Simulation summary

| Crystal | Symmetry | Theory | Remark | Formation energy per atom [eV atom⁻¹] |
|---|---|---|---|---|
| indium gallium aluminum phosphide (InGa₂Al₃P₆) | C2, monoclinic | LDA | doubtful: it includes the strain energy of another functional's geometry | -0.49 |